* 4H-SiC, Er_Si center, substitutional site 2a, coordination number 4 with C ligands, mean bond length at the site 1.88 Å: hybrid DFT (HSE06) shortest Er–C bond length, q = +1 2.22 Å, Δr(Er) from the lattice site, q = +1 0.23 Å, shortest Er–C bond length, q = 0 2.19 Å, Δr(Er) from the lattice site, q = 0 0.19 Å, shortest Er–C bond length, q = -1 2.20 Å, Δr(Er) from the lattice site, q = -1 0.07 Å